Au<sub>5</sub>In<sub>4</sub>Sn in I4/m
functional: DFT-r2SCAN
plasma frequency: 7.63 eV
rms Fermi velocity ⟨v_F²⟩^(1/2): 12.0 ×10⁵ m/s
product of resistivity and mean free path: 10.7 ×10⁻¹⁶ Ω m²
lowest plasma frequency ω<sub>p</sub>: 7.50 eV
maximum plasma energy ħω_p: 7.69 eV
ρλ product along the best axis: 10.5 ×10⁻¹⁶ Ω m²

Rb<sub>3</sub>AgF<sub>8</sub> in P6<sub>3</sub>mc
functional: DFT-r2SCAN
silver site moment: -0.15 μ_B

TaNb2Sn in P42/mmc
functional: DFT-r2SCAN
Nb quadrupolar coupling magnitude: 56.8 MHz
highest pure quadrupole resonance frequency of niobium: 9.29 MHz
zz component of the Sn electric-field-gradient tensor in its principal axis system: 2.31 ×10²¹ V/m²
EFG asymmetry (Sn): 0.10

Hf<sub>3</sub>TiAs<sub>4</sub> in P3m1
functional: DFT-r2SCAN
arsenic 4p band centre (filled states only, Fermi level at zero): -4.10 eV